Calculated properties

Compound & Symmetry & Case & Method & Remark & Result \\
\hline
strontium scandium oxide (Sr$_2$Sc$_2$O$_5$) & P4/mmm & p-type conduction & r²SCAN + spin-orbit coupling & - & S (900 K, doping 1e+18 cm⁻³) 715 uV/K; S (900 K, doping 1e+19 cm⁻³) 517 uV/K; S (900 K, doping 1e+20 cm⁻³) 321 uV/K; S (900 K, doping 1e+21 cm⁻³) 150 uV/K \\
Ba2P2S6 & P21/c & holes & HSE06 + spin-orbit coupling & - & S (900 K, doping 1e+18 cm⁻³) 805 uV/K; S (900 K, doping 1e+19 cm⁻³) 606 uV/K; S (900 K, doping 1e+20 cm⁻³) 408 uV/K; S (900 K, doping 1e+21 cm⁻³) 211 uV/K \\
FeAl3 & P42/mnm & holes & r²SCAN + spin-orbit coupling & The undoped crystal's own electrons and holes change the coefficient by 10 μV/K or more up to 10¹⁸ per cm³ at 300 K, up to 10¹⁹ at 600 K and up to 10²⁰ at 900 K, and the second set's often at heavier doping and lower temperature too. Those values hang on the gap, and on giving electrons and holes the same relaxation time. HSE06 gives these bands a gap of 0.65 eV & S (900 K, doping 1e+18 cm⁻³) 89 uV/K; S (900 K, doping 1e+19 cm⁻³) 107 uV/K; S (900 K, doping 1e+20 cm⁻³) 187 uV/K; S (900 K, doping 1e+21 cm⁻³) 97 uV/K \\
calcium scandium oxide (CaSc$_2$O$_4$) & Cmcm & conduction electrons & HSE06 + spin-orbit coupling & - & S (900 K, doping 1e+18 cm⁻³) -628 uV/K; S (900 K, doping 1e+19 cm⁻³) -430 uV/K; S (900 K, doping 1e+20 cm⁻³) -238 uV/K; S (900 K, doping 1e+21 cm⁻³) -85 uV/K \\
palladium tin silicide (Pd$_5$SnSi) & P4/mmm & conduction electrons & r²SCAN + spin-orbit coupling & The undoped crystal's own electrons and holes change the coefficient by 10 μV/K or more up to 10²¹ per cm³ at 300 K, up to 10²¹ at 600 K and up to 10²¹ at 900 K, and the second set's often at heavier doping and lower temperature too. Those values, of which some even have their sign reversed, hang on the overlap, and on giving electrons and holes the same relaxation time & S (900 K, doping 1e+18 cm⁻³) 9 uV/K; S (900 K, doping 1e+19 cm⁻³) 9 uV/K; S (900 K, doping 1e+20 cm⁻³) 7 uV/K; S (900 K, doping 1e+21 cm⁻³) -4 uV/K \\
Cu2HgSiTeS3 & Cm & electrons & r²SCAN + spin-orbit coupling & The undoped crystal's own electrons and holes change the coefficient by 10 μV/K or more up to 10¹⁸ per cm³ at 600 K and up to 10¹⁹ at 900 K, and the second set's often at heavier doping and lower temperature too. Those values hang on the gap, and on giving electrons and holes the same relaxation time. r2SCAN usually makes a gap too narrow. HSE06 gives these bands a gap of 1.21 eV & S (900 K, doping 1e+18 cm⁻³) -218 uV/K; S (900 K, doping 1e+19 cm⁻³) -284 uV/K; S (900 K, doping 1e+20 cm⁻³) -162 uV/K \\
erbium vanadium oxide (ErVO$_4$) & I4$_1$/amd & p-type conduction & HSE & - & S (900 K, doping 1e+18 cm⁻³) 869 uV/K; S (900 K, doping 1e+19 cm⁻³) 671 uV/K; S (900 K, doping 1e+20 cm⁻³) 473 uV/K; S (900 K, doping 1e+21 cm⁻³) 278 uV/K \\
C$_6$H$_5$NO$_7$PbS & P$\bar{1}$ & conduction electrons & r²SCAN + spin-orbit coupling & The electrons are so heavy that they may hop rather than move in bands, which the calculation assumes & S (900 K, doping 1e+18 cm⁻³) -764 uV/K; S (900 K, doping 1e+19 cm⁻³) -566 uV/K; S (900 K, doping 1e+20 cm⁻³) -367 uV/K; S (900 K, doping 1e+21 cm⁻³) -165 uV/K \\
Ga$_2$Ag$_2$Te$_3$Se & C2 & p-type conduction & HSE06 + spin-orbit coupling & - & S (900 K, doping 1e+18 cm⁻³) 609 uV/K; S (900 K, doping 1e+19 cm⁻³) 415 uV/K; S (900 K, doping 1e+20 cm⁻³) 235 uV/K; S (900 K, doping 1e+21 cm⁻³) 95 uV/K \\
hexagonal Rb3Sb & P63/mmc & electrons & HSE06 + spin-orbit coupling & - & S (900 K, doping 1e+18 cm⁻³) -272 uV/K; S (900 K, doping 1e+19 cm⁻³) -214 uV/K; S (900 K, doping 1e+20 cm⁻³) -85 uV/K \\
RbBrO3 & R3m & holes & r²SCAN + spin-orbit coupling & - & S (900 K, doping 1e+18 cm⁻³) 800 uV/K; S (900 K, doping 1e+19 cm⁻³) 602 uV/K; S (900 K, doping 1e+20 cm⁻³) 405 uV/K; S (900 K, doping 1e+21 cm⁻³) 219 uV/K \\
ordered Sr$_{0.5}$Ca$_{0.5}$Te & R$\bar{3}$m & p-type conduction & HSE06 + spin-orbit coupling & - & S (900 K, doping 1e+18 cm⁻³) 598 uV/K; S (900 K, doping 1e+19 cm⁻³) 401 uV/K; S (900 K, doping 1e+20 cm⁻³) 212 uV/K; S (900 K, doping 1e+21 cm⁻³) 73 uV/K \\
Na2AuSb & Cmcm & holes & r²SCAN + spin-orbit coupling & The undoped crystal's own electrons and holes change the coefficient by 10 μV/K or more up to 10¹⁹ per cm³ at 600 K and up to 10¹⁹ at 900 K, and the second set's often at heavier doping and lower temperature too. Those values, of which some even have their sign reversed, hang on the gap, and on giving electrons and holes the same relaxation time. r2SCAN usually makes a gap too narrow. HSE06 gives these bands a gap of 0.53 eV & S (900 K, doping 1e+18 cm⁻³) -34 uV/K; S (900 K, doping 1e+19 cm⁻³) 140 uV/K; S (900 K, doping 1e+20 cm⁻³) 264 uV/K; S (900 K, doping 1e+21 cm⁻³) 112 uV/K \\
C₂H₃AgN₄ & C2/c & free holes & r²SCAN + spin-orbit coupling & - & S (900 K, doping 1e+18 cm⁻³) 789 uV/K; S (900 K, doping 1e+19 cm⁻³) 591 uV/K; S (900 K, doping 1e+20 cm⁻³) 392 uV/K; S (900 K, doping 1e+21 cm⁻³) 192 uV/K \\
silver molybdenum oxide (Ag$_2$MoO$_4$) & Fd$\bar{3}$m & conduction electrons & r²SCAN + spin-orbit coupling & - & S (900 K, doping 1e+18 cm⁻³) -716 uV/K; S (900 K, doping 1e+19 cm⁻³) -518 uV/K; S (900 K, doping 1e+20 cm⁻³) -327 uV/K; S (900 K, doping 1e+21 cm⁻³) -173 uV/K \\
Hg$_2$Cr$_2$O$_8$·H$_2$O & C2/c & p-type conduction & r²SCAN + spin-orbit coupling & The holes are so heavy that they may hop rather than move in bands, which the calculation assumes & S (900 K, doping 1e+18 cm⁻³) 807 uV/K; S (900 K, doping 1e+19 cm⁻³) 609 uV/K; S (900 K, doping 1e+20 cm⁻³) 410 uV/K; S (900 K, doping 1e+21 cm⁻³) 211 uV/K \\
strontium vanadium oxide (SrV$_2$O$_6$) & P$\bar{3}$1m & p-type conduction & r²SCAN + spin-orbit coupling & - & S (900 K, doping 1e+18 cm⁻³) 860 uV/K; S (900 K, doping 1e+19 cm⁻³) 662 uV/K; S (900 K, doping 1e+20 cm⁻³) 464 uV/K; S (900 K, doping 1e+21 cm⁻³) 270 uV/K \\
SrGaAlSe₄ & P4/nbm & electron transport & HSE06 + spin-orbit coupling & - & S (900 K, doping 1e+18 cm⁻³) -513 uV/K; S (900 K, doping 1e+19 cm⁻³) -318 uV/K; S (900 K, doping 1e+20 cm⁻³) -153 uV/K \\
magnesium hafnium oxide (MgHfO$_3$) & R$\bar{3}$ & p-type conduction & HSE06 + spin-orbit coupling & - & S (900 K, doping 1e+18 cm⁻³) 901 uV/K; S (900 K, doping 1e+19 cm⁻³) 703 uV/K; S (900 K, doping 1e+20 cm⁻³) 505 uV/K; S (900 K, doping 1e+21 cm⁻³) 306 uV/K \\
AgPb2Br5 & C2/c & electrons & HSE06 + spin-orbit coupling & - & S (900 K, doping 1e+18 cm⁻³) -725 uV/K; S (900 K, doping 1e+19 cm⁻³) -527 uV/K; S (900 K, doping 1e+20 cm⁻³) -328 uV/K; S (900 K, doping 1e+21 cm⁻³) -128 uV/K \\
copper indium zirconium selenide (CuInZrSe$_3$) & Cmcm & conduction electrons & r²SCAN + spin-orbit coupling & The undoped crystal's own electrons and holes change the coefficient by 10 μV/K or more up to 10¹⁹ per cm³ at 600 K and up to 10²⁰ at 900 K, and the second set's often at heavier doping and lower temperature too. Those values hang on the gap, and on giving electrons and holes the same relaxation time. r2SCAN usually makes a gap too narrow. HSE06 gives these bands a gap of 0.78 eV & S (900 K, doping 1e+18 cm⁻³) -30 uV/K; S (900 K, doping 1e+19 cm⁻³) -152 uV/K; S (900 K, doping 1e+20 cm⁻³) -288 uV/K; S (900 K, doping 1e+21 cm⁻³) -114 uV/K \\
barium dysprosium palladium oxide (BaDy$_2$PdO$_5$) & P4/mbm & p-type conduction & r²SCAN + spin-orbit coupling & - & S (900 K, doping 1e+18 cm⁻³) 863 uV/K; S (900 K, doping 1e+19 cm⁻³) 664 uV/K; S (900 K, doping 1e+20 cm⁻³) 466 uV/K; S (900 K, doping 1e+21 cm⁻³) 268 uV/K \\
cesium sodium vanadium oxide (Cs$_2$NaVO$_4$) & P2$_1$/m & p-type conduction & HSE06 + spin-orbit coupling & The holes are so heavy that they may hop rather than move in bands, which the calculation assumes & S (900 K, doping 1e+18 cm⁻³) 892 uV/K; S (900 K, doping 1e+19 cm⁻³) 694 uV/K; S (900 K, doping 1e+20 cm⁻³) 495 uV/K; S (900 K, doping 1e+21 cm⁻³) 296 uV/K \\
LaBiO2Te & I4mm & holes & HSE06 + spin-orbit coupling & - & S (900 K, doping 1e+18 cm⁻³) 605 uV/K; S (900 K, doping 1e+19 cm⁻³) 571 uV/K; S (900 K, doping 1e+20 cm⁻³) 375 uV/K; S (900 K, doping 1e+21 cm⁻³) 178 uV/K \\